DFT results

r2SCAN run on Mn₂CuZn₉ [P1̄, no. 2] finished: manganese electric field gradient (V_zz) = -2.05 ×10²¹ V/m², asymmetry parameter of the electric field gradient at Mn = 0.35, absolute value of eQV_zz/h at the manganese nucleus = 16.3 MHz, highest Mn NQR frequency = 4.79 MHz, copper electric field gradient (V_zz) = -2.28 ×10²¹ V/m², asymmetry parameter of the electric field gradient at Cu = 0.29
r2SCAN run on LaCo6Zn6 [Immm] finished: lanthanum electric field gradient (V_zz) = 5.93 ×10²¹ V/m², asymmetry parameter of the electric field gradient at La = 0.97, absolute value of eQV_zz/h at the lanthanum nucleus = 29.5 MHz, highest La NQR frequency = 5.68 MHz